DD-PBE0 on HSE06 geometries predicts that Si-site Mo in 3C-carborundum [F-43m, cubic] (3C polytype, charge 0, spin 1, about Td symmetry, nucleus: Si with 4 C at 1.87 to 1.89 Å, 3.12 Å from the atom with the most spin, mean of 12 alike) (remark: the isotropic part lacks core polarization) has an isotropic hyperfine interaction with the ²⁹Si nucleus of -24.8 MHz and a silicon-29 dipolar hyperfine coupling constant (A∥ − A_iso)/2 of -1.46 MHz.